Simulation summary

cubic NbN (Fm-3m), in uniaxial strain normal to (100), lateral lattice held by r2SCAN meta-GGA (remark: in r2SCAN the structure is unstable, or nearly so, even before it's strained) → in-plane normal stress σ_[010] at σ_max (+ for tension) 18.9 GPa, in-plane normal stress component orthogonal to [010] at the stress maximum (positive if tensile) 18.9 GPa, minimum Nb–N distance at maximum stress among atoms that are neighbors in the unstrained crystal 2.21 angstrom, largest separation of initially neighbouring niobium and nitrogen atoms at the highest stress reached 2.54 angstrom